DFT (r2SCAN) predicts that lutetium tantalum carbide (LuTaC2) [No. 166] has a net magnetic moment μ of 0.00 μ_B/atom.